* cubic copper (Cu) (No. 225), foreign Sb atom on the (100) crystal face, referenced to substitutional Sb on a mid-terrace Cu site in the topmost layer, unreconstructed stepped (9 $\bar{1}$ 1) with 11.4 Å terraces and step edges parallel to [011], one Sb every 7.6 Å along the step direction: RPBE on rescaled PBEsol geometries (remark: not checked against measurements) site energy E$_{site}$ of an impurity substituting for a host Cu atom in the step-edge row -0.20 eV, substitutional site energy at a surface-layer Cu position at the step bottom 0.50 eV, energy of the adatom site at the step, with the extra Cu atom at its bulk chemical potential -0.06 eV, energy of the terrace adatom site, with the extra Cu atom at its bulk chemical potential 0.15 eV
* cubic gold (Au) (No. 225), Pb solute atom at an Au lattice site, coherent TB on (111),, relative to the bulk site: r2SCAN (VASP) (remark: not checked against measurements) relative energy of the site with local hexagonal stacking at a distance of 0.0 Å from the middle of the fault -0.062 eV, E$_{site}$ at d = 2.4 Å from the fault center (cubic layer) -0.036 eV, E$_{site}$ at d = 4.8 Å from the fault center (cubic layer) -0.003 eV
* cubic germanium (Ge) (No. 227), oxygen replacing germanium at the intrinsic stacking fault on the (111) plane, q = 0, with respect to the same defect in the bulk: PBEsol on rescaled r2SCAN geometries (VASP) (remark: not checked against measurements) relative energy of the site with local hexagonal stacking at a distance of 0.4 Å from the middle of the fault -0.162 eV, relative energy of the site with local hexagonal stacking at a distance of 2.9 Å from the middle of the fault -0.049 eV
* AlN (F-43m), Sb on N's site at the intrinsic stacking fault on (111), charge 0, relative to its site in the bulk: HSE06 on r2SCAN geometries (VASP) (remark: not checked against measurements) relative defect energy ΔE at a hexagonal (h) site 0.3 Å from the fault mid-plane towards the anion-polar face 0.363 eV, E$_{seg}$ (hexagonal stacking, 2.2 Å from the fault midplane toward the cation face) 0.116 eV, segregation energy in a cubic-stacked layer 4.7 Å from the fault centre towards the cation face -0.139 eV
* CdSe (P63mc), Na on Cd's site at the I2 stacking fault on (0001), charge -1, relative to its site in the bulk on the polar fault's lower-energy side: HSE06 on r2SCAN geometries (VASP) (remark: not checked against measurements; uncertain by about 0.01 eV from the potential step across the fault) segregation energy in a cubic-stacked layer 0.4 Å from the fault centre towards the cation face 0.033 eV, E$_{site}$ (cubic stacking, 3.1 Å from the fault midplane toward the anion face) 0.059 eV, E$_{seg}$ (hexagonal stacking, 4.0 Å from the fault midplane toward the cation face) 0.008 eV
* cubic boron monophosphide (BP) (No. 216), Li interstitial at the (111) CTB, rotation-related twin domains, q = +1, E − E$_{bulk}$, with E$_{bulk}$ at its most stable bulk site on the polar boundary's lower-energy side: PBEsol on rescaled r2SCAN geometries (VASP) (remark: not checked against measurements; uncertain by about 0.005 eV from the potential step across the fault) relative energy of the site coordinated by 3 B and 3 P atoms, 0.1 Å from the fault centre towards the anion-terminated face -0.002 eV
* cubic wolfram (W) (No. 229), foreign Sn atom on the (110) crystal face, referenced to substitutional Sn on a mid-terrace W site in the topmost layer, unreconstructed stepped (5 4 $\bar{1}$) with 11.6 Å terraces and step edges parallel to [1$\bar{1}$1], one Sn every 8.2 Å along the step direction: RPBE on rescaled PBEsol geometries (remark: not checked against measurements) site energy E$_{site}$ of an impurity substituting for a host W atom in the step-edge row -0.43 eV, energy of the adatom site at the step, with the extra W atom at its bulk chemical potential -0.46 eV, energy of the terrace adatom site, with the extra W atom at its bulk chemical potential 0.16 eV
* cubic elemental silicon (Si) (No. 227), N_Si at the (111) extrinsic stacking fault, q = 0, with its own carrier (heavy-doping limit), referenced to the same site in the bulk: r2SCAN (VASP) (remark: not checked against measurements) E$_{site}$ at d = 1.2 Å from the fault center (cubic layer) -0.048 eV, relative energy of the site with local hexagonal stacking at a distance of 2.0 Å from the middle of the fault 0.015 eV, relative energy of the site with local hexagonal stacking at a distance of 4.3 Å from the middle of the fault 0.022 eV, E$_{site}$ at d = 5.1 Å from the fault center (cubic layer) -0.061 eV, E$_{site}$ at d = 13.8 Å from the fault center (cubic layer) 0.000 eV